Relaxed structures from a DFT study of an O vacancy near the interface of SiO2 on Si0.75Ge0.25(110) strained to Si

They can include metastable forms and reference structures, such as a clean host or a free molecule. Learned potentials proposed many of the starting structures, and made any amorphous part.

A reaction's end (Ge24H8O72Si128), relaxed in HSE06:
232
Lattice="10.8886 0 0 0 11.5491 0 -0.1192 0.8476 31.2664" pbc="T T T"
Si 1.507 0.326 0.635
Si 1.524 4.099 0.556
Si 7.977 6.093 0.615
Si 7.937 2.179 0.672
Si 2.873 6.047 0.683
Si 1.477 7.909 0.664
Si 2.739 9.889 0.732
Si 2.907 2.207 0.799
Si 6.69 4.154 0.849
Si 6.72 8.047 0.838
Si 8.074 9.954 0.801
Si 6.636 0.234 0.881
Si 0.005 0.316 2.512
Si 9.502 2.218 2.482
Si 0.022 4.138 2.46
Si 9.495 6.037 2.462
Ge 0.018 7.963 2.576
Si 9.542 9.939 2.616
Si 4.03 6.063 2.721
Si 3.995 9.918 2.717
Si 5.351 0.261 2.806
Si 4.057 2.196 2.806
Ge 5.41 4.143 2.825
Ge 5.403 8.007 2.796
Si 1.234 0.286 4.549
Si 8.162 2.211 4.485
Si 1.283 4.181 4.494
Si 8.204 6.061 4.495
Si 6.788 0.306 4.634
Si 2.668 6.065 4.61
Si 1.297 7.959 4.62
Ge 8.188 9.92 4.603
Ge 2.609 2.217 4.654
Si 6.862 4.148 4.673
Si 6.827 7.96 4.678
Ge 2.643 9.918 4.652
Si 10.848 0.262 6.518
Ge 9.464 2.188 6.5
Ge -0.023 4.171 6.502
Si 4.078 6.063 6.511
Si 9.494 6.11 6.468
Si 5.456 0.277 6.572
Ge 4.072 2.228 6.601
Si 5.468 4.165 6.562
Si 5.43 7.991 6.575
Si 10.86 8 6.557
Si 4.08 9.919 6.577
Si 9.509 9.908 6.586
Ge 8.115 6.087 8.424
Ge 1.337 0.289 8.483
Si 6.785 0.288 8.501
Si 2.695 2.244 8.541
Si 8.118 2.212 8.488
Si 1.328 4.129 8.49
Si 6.767 4.124 8.498
Ge 2.712 6.074 8.481
Si 1.332 8.02 8.483
Si 6.738 8.031 8.531
Si 2.733 9.896 8.512
Si 8.138 9.92 8.501
Si 10.84 0.297 10.449
Si 9.476 2.213 10.419
Si -0.024 4.111 10.416
Si 4.067 6.113 10.442
Ge 9.533 6.091 10.401
Si 0.009 8.049 10.434
Si 9.501 9.925 10.418
Ge 5.399 0.291 10.456
Si 4 2.226 10.475
Ge 5.407 4.149 10.46
Si 5.419 8.015 10.486
Si 4.025 9.889 10.482
Si 2.659 2.214 12.398
Si 8.126 2.221 12.357
Si 1.301 4.128 12.358
Si 6.772 4.12 12.411
Ge 2.657 6.096 12.362
Ge 8.121 6.084 12.388
Si 6.726 8.025 12.446
Si 1.294 8.055 12.41
Si 2.692 9.935 12.427
Ge 8.157 9.924 12.398
Si 1.324 11.835 12.372
Si 6.77 11.863 12.414
Si 4.036 2.199 14.301
Ge 9.5 2.25 14.312
Si 5.395 4.104 14.307
Si -0.002 4.182 14.309
Ge 4.079 6.099 14.343
Si 9.52 6.096 14.309
Si 5.407 11.863 14.327
Si -0.027 8.003 14.363
Si 5.397 8.077 14.4
Si 9.481 9.89 14.389
Si 4.004 9.968 14.403
Ge 0.001 11.817 14.372
Si 1.451 4.114 16.161
Si 6.709 4.139 16.226
Ge 8.047 6.103 16.183
Si 2.773 2.19 16.267
Ge 8.166 2.26 16.341
Si 2.749 6.028 16.309
Si 8.056 9.953 16.259
Si 6.733 11.87 16.265
Ge 1.322 7.98 16.368
Si 6.663 8.066 16.388
Si 2.67 9.97 16.388
Si 1.31 11.907 16.38
Si 9.504 5.993 18.022
Si 0.157 4.233 18.054
Si 4.116 2.186 18.212
Si 5.517 4.056 18.239
Si 10.645 8.029 18.214
Si 9.399 10.037 18.157
Si 5.429 11.786 18.218
Si 9.522 2.472 18.345
Si 4.085 5.946 18.252
Si 10.779 11.936 18.311
Si 5.256 7.955 18.362
Si 3.954 9.984 18.387
O 8.616 5.488 19.329
H 3.196 2.209 19.387
O 6.601 3.84 19.483
O 1.025 4.384 19.463
O 6.443 11.711 19.514
O 3.153 5.931 19.603
O 8.533 10.101 19.559
Si 8.206 3.955 19.743
O 3.048 10.3 19.74
O 0.801 11.664 19.65
O 6.085 7.695 19.78
Si 1.896 5.356 20.424
Si 0.238 7.947 20.49
Si 7.427 10.849 20.455
Si 1.703 10.683 20.574
O 1.024 6.602 20.958
O 0.991 9.296 20.969
H 9.807 7.938 21.14
O 8.591 3.85 21.307
Si 6.11 8.182 21.312
O 6.68 9.694 21.301
O 8.079 11.901 21.494
O 2.406 4.529 21.702
H 4.696 11.204 21.876
O 4.633 8.235 21.989
O 1.889 11.446 21.971
H 4.742 11.937 21.982
O 6.961 7.177 22.265
O 4.88 3.914 22.483
O 2.989 2.104 22.568
Si 3.287 3.678 22.722
Si 8.782 4.51 22.767
O 9.172 6.09 22.823
Si 7.677 0.804 22.994
O 6.533 1.936 22.986
Si 2.025 0.961 23.17
Si 8.12 7.182 23.412
Si 6.049 3.388 23.482
O 9.966 3.722 23.511
O 7.343 4.35 23.51
Si 4.465 8.332 23.598
O 8.446 8.772 23.627
O 0.651 1.642 23.671
O 8.972 1.31 23.778
O 7.074 11.092 23.76
O 3.253 9.303 23.983
Si 10.175 2.279 24.209
O 4.1 6.866 24.198
O 5.859 8.868 24.233
O 2.943 4.045 24.268
Si 7.277 9.638 24.382
O 2.67 11.782 24.467
H 0.438 9.154 24.778
O 0.821 10.027 24.842
O 5.386 3.337 24.968
O 7.893 6.723 24.969
Si 2.413 10.265 24.974
Si 3.938 3.808 25.532
Si 3.613 6.697 25.737
O 10.104 2.487 25.818
O 2.012 6.946 25.859
O 7.639 9.86 25.941
O 10.301 7.115 26.122
O 4.027 5.236 26.291
Si 8.827 6.426 26.261
O 9.081 4.838 26.362
H 6.723 12.207 26.395
O 3.346 2.68 26.512
O 2.909 10.033 26.503
O 4.381 7.839 26.566
Si 0.812 7.024 26.936
Si 6.823 10.856 26.944
Si 9.477 3.405 26.99
O 5.364 10.244 27.169
Si 4.109 9.268 27.27
O 8.117 7.014 27.588
O 8.149 2.78 27.68
O 1.433 1.309 27.794
Si 2.705 2.289 27.932
O 0.885 5.761 27.908
O 1.007 8.303 27.886
O 10.514 3.567 28.221
O 7.536 10.9 28.391
O 9.921 12.039 28.558
O 2.217 3.643 28.678
O 9.71 9.446 28.736
O 3.785 1.506 28.848
Si 0.827 4.453 28.824
O 3.886 8.885 28.83
O 7.412 4.958 28.942
Si 7.478 3.364 29.033
Si 7.438 6.555 28.977
Si 0.595 12.127 28.962
O 5.954 2.867 29.126
O 5.931 7.141 29.079
Si 0.385 9.191 29.064
O 1.154 10.615 29.123
Si 8.965 10.838 29.087
Si 4.782 7.992 29.845
Si 4.817 2.084 29.944
O 8.323 7.002 30.274
O 0.716 1.327 30.394
O 8.329 2.935 30.353
O 0.595 4.844 30.374
O 0.512 8.53 30.529
O 3.793 7 30.659
O 8.838 10.944 30.687
O 5.524 0.928 30.819
O 3.993 3.062 30.931
O 5.531 9.004 30.854
H 3.572 10.755 30.866
H 5.591 5.029 31.004

A reaction's end (Ge24H8O72Si128), relaxed in HSE06:
232
Lattice="10.8886 0 0 0 11.5491 0 -0.1192 0.8476 31.2664" pbc="T T T"
Si 1.516 4.095 0.549
Si 1.51 0.331 0.636
Si 7.971 6.09 0.626
Si 7.941 2.178 0.652
Si 2.864 6.045 0.678
Si 1.471 7.911 0.66
Si 2.736 9.889 0.729
Si 2.913 2.212 0.792
Si 6.69 4.148 0.85
Si 6.716 8.045 0.842
Si 8.072 9.951 0.803
Si 6.636 0.234 0.869
Si 0.006 0.313 2.512
Si 9.499 2.212 2.474
Si 0.021 4.129 2.459
Si 9.495 6.03 2.466
Ge 0.015 7.958 2.575
Si 9.542 9.935 2.617
Si 4.027 6.054 2.716
Si 3.994 9.915 2.713
Si 5.353 0.257 2.799
Si 4.056 2.19 2.804
Ge 5.41 4.135 2.827
Ge 5.397 8.001 2.798
Si 1.234 0.277 4.549
Si 8.162 2.201 4.481
Si 1.283 4.169 4.496
Si 8.204 6.05 4.499
Si 6.787 0.297 4.631
Si 2.668 6.053 4.609
Si 1.298 7.949 4.618
Ge 2.644 9.909 4.65
Ge 8.186 9.91 4.603
Ge 2.611 2.207 4.656
Si 6.861 4.138 4.678
Si 6.826 7.949 4.678
Si 10.848 0.249 6.516
Ge 9.462 2.174 6.5
Ge -0.023 4.156 6.505
Si 4.079 6.047 6.511
Si 9.494 6.095 6.471
Si 5.458 0.263 6.571
Ge 4.074 2.213 6.604
Si 5.47 4.15 6.572
Si 5.432 7.975 6.575
Si 10.861 7.985 6.556
Si 4.083 9.904 6.574
Si 9.509 9.893 6.585
Ge 8.119 6.066 8.431
Ge 1.34 0.271 8.479
Si 6.787 0.27 8.502
Si 2.697 2.226 8.545
Si 8.121 2.194 8.493
Si 1.329 4.109 8.495
Si 6.769 4.105 8.513
Ge 2.712 6.053 8.481
Si 1.333 8.002 8.482
Si 6.742 8.01 8.531
Si 2.736 9.877 8.507
Si 8.14 9.902 8.502
Si 9.48 2.191 10.425
Si -0.015 4.083 10.428
Si 4.068 6.086 10.441
Ge 9.545 6.062 10.404
Si 0.012 8.026 10.435
Si 9.502 9.904 10.421
Si 10.846 11.823 10.445
Si 4 2.208 10.483
Ge 5.413 4.126 10.485
Si 5.421 7.987 10.484
Si 4.027 9.863 10.476
Ge 5.393 11.821 10.453
Si 2.671 2.193 12.416
Si 8.129 2.194 12.365
Si 1.302 4.097 12.38
Si 6.777 4.095 12.447
Ge 8.136 6.049 12.39
Ge 2.664 6.059 12.363
Si 1.3 8.023 12.409
Si 6.739 7.979 12.435
Si 2.699 9.903 12.421
Ge 8.137 9.906 12.389
Si 1.335 11.811 12.363
Si 6.758 11.85 12.412
Si 4.038 2.197 14.336
Ge 9.488 2.217 14.332
Si -0.013 4.144 14.331
Si 9.523 6.061 14.32
Si -0.053 7.993 14.341
Si 5.403 11.844 14.332
Si 5.435 4.072 14.38
Ge 4.071 6.044 14.356
Si 5.421 8.007 14.389
Si 4.066 9.907 14.359
Si 9.466 9.874 14.37
Ge 0.009 11.787 14.354
Ge 8.078 6.054 16.215
Si 2.76 2.211 16.301
Si 1.331 4.093 16.263
Si 2.629 6.025 16.25
Ge 1.305 8.009 16.322
Si 2.777 9.902 16.336
Si 8.058 9.899 16.253
Si 1.452 11.81 16.268
Si 6.742 11.823 16.259
Ge 8.178 2.187 16.386
Si 6.724 4.101 16.353
Si 6.673 8.008 16.387
Si 9.469 6.059 18.115
Si 9.432 9.973 18.123
Si 0.092 11.718 18.142
Si 0.023 4.165 18.222
Si 3.906 6.05 18.178
Si 10.713 8.013 18.225
Si 5.451 11.82 18.213
Si 9.727 2.118 18.26
Si 4.116 2.21 18.254
Si 5.338 4.22 18.281
Si 5.245 7.954 18.348
Si 4.018 9.991 18.367
H 8.221 3.694 18.783
H 3.187 2.153 19.42
O 8.429 6.049 19.422
H 8.999 1.907 19.537
O 2.979 6.032 19.536
O 8.579 10.173 19.523
O 6.449 11.75 19.522
O 0.973 4.316 19.57
O 0.9 11.518 19.564
O 6.17 4.496 19.705
Si 7.779 4.615 19.826
O 6.015 7.679 19.79
O 3.166 10.257 19.762
Si 7.454 10.874 20.432
Si 1.838 5.364 20.453
Si 0.263 7.961 20.523
Si 1.803 10.63 20.565
O 0.916 6.557 21.025
O 1.126 9.238 21.011
H 9.82 8.064 21.144
O 6.69 9.708 21.249
O 8.386 4.189 21.252
Si 6.098 8.207 21.305
O 8.089 11.901 21.505
O 2.476 4.582 21.699
O 1.957 11.469 21.926
O 4.636 8.272 22.008
O 6.975 7.218 22.265
O 3.022 2.131 22.545
O 4.912 3.955 22.52
Si 3.32 3.704 22.724
Si 8.735 4.605 22.773
O 9.184 6.162 22.924
Si 7.674 0.819 22.994
O 6.576 1.993 22.972
Si 2.047 0.987 23.129
O 9.921 3.682 23.331
Si 8.105 7.261 23.445
Si 6.068 3.417 23.521
O 0.657 1.666 23.601
O 7.352 4.392 23.602
Si 4.456 8.361 23.612
O 8.423 8.852 23.635
O 6.994 11.137 23.748
O 8.982 1.27 23.796
O 3.241 9.33 23.991
Si 10.171 2.294 24.134
O 4.09 6.891 24.202
O 2.947 4.051 24.268
O 5.845 8.894 24.261
Si 7.243 9.699 24.395
O 2.668 11.815 24.444
H 0.419 9.208 24.828
O 0.814 10.079 24.847
O 5.385 3.33 24.996
O 7.856 6.821 25.004
Si 2.407 10.305 24.975
Si 3.933 3.818 25.539
O 10.112 2.582 25.734
Si 3.601 6.712 25.739
O 1.998 6.952 25.857
O 7.628 9.941 25.943
O 10.291 7.159 26.131
O 9.059 4.891 26.334
O 4.022 5.252 26.289
Si 8.81 6.482 26.27
H 6.672 12.261 26.445
O 3.331 2.695 26.515
O 2.908 10.074 26.504
O 4.355 7.859 26.572
Si 9.475 3.454 26.94
Si 0.805 7.053 26.939
Si 6.801 10.902 26.969
O 5.357 10.255 27.189
Si 4.093 9.29 27.278
O 8.158 2.81 27.642
O 8.117 7.049 27.612
O 1.419 1.33 27.799
Si 2.693 2.308 27.936
O 0.876 5.803 27.929
O 1.015 8.34 27.876
O 10.515 3.6 28.171
O 7.527 10.926 28.409
O 9.911 12.058 28.565
O 2.208 3.666 28.677
O 9.709 9.463 28.728
O 3.775 1.522 28.847
Si 0.816 4.474 28.816
O 3.873 8.899 28.837
O 7.401 4.967 28.926
Si 7.483 3.372 29.006
Si 7.428 6.564 28.986
Si 0.585 12.146 28.968
O 5.962 2.86 29.104
O 5.92 7.148 29.082
Si 0.383 9.211 29.061
O 1.148 10.636 29.131
Si 8.961 10.851 29.093
Si 4.771 8 29.847
Si 4.821 2.092 29.934
O 8.331 2.943 30.33
O 8.314 6.998 30.285
O 0.708 1.345 30.4
O 0.574 4.837 30.373
O 0.509 8.538 30.521
O 3.783 7.003 30.655
O 8.845 10.941 30.695
O 5.522 0.932 30.808
O 4.003 3.071 30.926
O 5.524 9.005 30.859
H 3.569 10.754 30.863
H 5.591 5.035 31.005
